* CaPtSi in P213, (100) surface: DFT-r2SCAN surface energy σ 1.35 J m-2
* BaV4O8 in C2/m: r²SCAN+U modulus of rigidity 35 GPa, Young's modulus 91 GPa
* ScGdO₂ in R3̄m, No. 166: DFT-r2SCAN formation energy per atom -3.07 eV atom⁻¹
* ZnPd₇Ca₂P₃(001) surface in I4̄m2, No. 119: DFT-r2SCAN surface energy σ 1.18 J m-2
* strontium dialuminate in C2/c, No. 15: an optimally tuned hybrid (PBE-based) optimally tuned short-range exact-exchange fraction 37.2 %, quadratic spread of the Wannier function used to tune the functional 0.90 Å²
* Na₂KBN₂ in I4/mmm, No. 139: DFT-HSE06 theoretical energy gap 3.15 eV
* half-Heusler ZrNiSn in F-43m, (111) surface: HSE06, as a correction to r²SCAN+rVV10 (remark: from the mean of two faces 1.1 eV apart; about 0.4 eV more on a face of like energy) ionization potential from the HSE06 hybrid functional 4.05 eV, E_vac − E_CBM (HSE06, most stable face) 3.46 eV
* Al₂CS in R3̄m, No. 166: DFT-r2SCAN formation energy per atom -0.73 eV atom⁻¹
* AuLa(010) surface in Cmcm, No. 63: DFT-r2SCAN WF 2.72 eV
* ordered Hf₀.₇₅Zr₀.₂₅O₂ in I4̄2m, No. 121: r²SCAN (on a learned potential's structures, which DFT didn't relax again where its forces were small, with any size correction from that potential's own relaxations) (remark: here with no correction for the supercell's size) 3D migration barrier of interstitial H 0.441 eV
* Mo₄Lu₂O₁₅ in P1̄, No. 2: r²SCAN+U modulus of rigidity 37 GPa, Young's modulus 93 GPa
* MnFe8 in I4/mmm: DFT-r2SCAN incompressibility 147 GPa
* Pb₂Rh₃Sb in P6/mmm, No. 191: DFT-r2SCAN net magnetic moment μ 0.00 Bohr magnetons per atom
* AgAlSeS in Cc: an optimally tuned hybrid with spin-orbit coupling theoretical energy gap 3.38 eV
* VZnBaF₇(100) surface in P2₁/c, No. 14: r²SCAN+rVV10 surface energy σ 0.63 J m-2
* Ca4CoO6 in R-3c, double counting: following, kelvin: 600: r²SCAN+DMFT at 600 K, paramagnetic maximum persistent local moment μ_loc (one Cartesian component, paramagnetic DMFT) 0.98 Bohr magnetons, largest DMFT instantaneous local moment m_inst along the spin quantisation axis 1.53 Bohr magnetons
* Nb₅Ge₃B(101̄0) surface in P6₃/mcm, No. 193: RPBE RPBE adsorption energy of O -1.534 eV
* Sc₆BiS₄ in Cmcm, No. 63, compare: mixture: BEEF-vdW E_f (BEEF-vdW) -1.494 eV atom⁻¹, BEEF-vdW ensemble spread in E_form 0.166 eV atom⁻¹, spread in the energy relative to the mixture of competing phases 9 meV per atom, proportion of ensemble members predicting it to be more stable than the competing-phase mixture 4 %
* Sn₂CdTe in I4̄2d, No. 122: r²SCAN+rVV10 formation energy per atom 0.12 eV atom⁻¹
* In₃Pd(130) surface in Cmcm, No. 63: DFT-r2SCAN surface energy σ 0.62 J m-2
* CuPdHf(112) surface in I4mm, No. 107: DFT-r2SCAN surface energy σ 1.96 J m-2
* fergusonite terbium tantalate: DFT-r2SCAN volumetric mass density 9.04 g/cm³, E_compound − E_competing phases -66 meV per atom
* WAs₂Te₂O₁₀ in C2/c, No. 15: r²SCAN+rVV10 volumetric mass density 6.24 g/cm³, E_compound − E_competing phases 115 meV per atom, atomization energy per atom 4.59 eV atom⁻¹
* Tl2CdGeTe4 in I-42m, (110) surface: HSE06, as a correction to r²SCAN+rVV10 (remark: about 1.2 eV more on a face of like energy) ionization potential from the HSE06 hybrid functional 3.98 eV, E_vac − E_CBM (HSE06, most stable face) 3.63 eV
* La₂Sr₂O₅ in Cmcm, No. 63: the RPA on the rivals' mixture (on r²SCAN's orbitals) ΔE_RPA relative to the competing phase mixture 70 meV per atom
* RbIrS2 in R-3m: DFT-r2SCAN volumetric mass density 6.73 g/cm³, E_compound − E_competing phases -26 meV per atom, atomization energy per atom 4.27 eV atom⁻¹
* calcium-ferrite-type CaGa₂O₄ in Pnma, No. 62: DFT-r2SCAN volumetric mass density 5.63 g/cm³, atomization energy per atom 5.18 eV atom⁻¹
* V₄Mn₅O₁₂ in C2/c, No. 15: r²SCAN+U net magnetic moment μ 0.14 Bohr magnetons per atom
* NbW4 in R-3m, (01-15) surface: DFT-r2SCAN WF 4.71 eV
* AuNi₂Y₂ in Cmmm, No. 65: DFT-r2SCAN V/N 19.0 Å³ per atom
* YPtAl in Pnma, (100) surface: DFT-r2SCAN surface energy σ 1.49 J m-2
* Bi₃SbTe₆ in P2₁/m, No. 11: DFT-HSE06 net magnetic moment μ 0.00 Bohr magnetons per atom